Computed values

We ran LAK on r2SCAN geometries on the O atom (of those within 4 Å) whose 1s level changes most at an O vacancy holding two H (charge 0) in amorphous oxide with a metal composition of In:Ga:Zn = 4:2:3 (remark: such values missed their lab check; a learned potential made the glass) and found that its absolute value of C_Q(¹⁷O), averaged over 6 sites is 3.42 MHz, its lower end of the range of ¹⁷O C_Q magnitudes across 6 sites is 1.55 MHz, its ¹⁷O NMR quadrupolar coupling magnitude abs(C_Q), highest of 6 sites is 5.17 MHz and its 1σ scatter of absolute ¹⁷O C_Q values over 6 sites is 1.69 MHz.
We ran LAK on r2SCAN geometries on the O atom (of those within 4 Å) whose 1s level changes most at interstitial H (charge -1) in amorphous oxide with a metal composition of In:Ga:Zn = 1:3:6 (remark: such values missed their lab check; a learned potential made the glass; some sites include a lasting rearrangement of the glass; most sites probably have a lower form) and found that its absolute value of C_Q(¹⁷O), averaged over 32 sites is 3.58 MHz, its lower end of the range of ¹⁷O C_Q magnitudes across 32 sites is 1.18 MHz, its ¹⁷O NMR quadrupolar coupling magnitude abs(C_Q), highest of 32 sites is 5.49 MHz, its 1σ scatter of absolute ¹⁷O C_Q values over 32 sites is 1.12 MHz, its ¹⁷O C_Q magnitude (mean of the 5 sites with 2 Ga and 1 Zn neighbors) is 4.42 MHz and its ¹⁷O C_Q magnitude (mean of the 9 sites with 1 Ga and 2 Zn neighbors) is 4.28 MHz.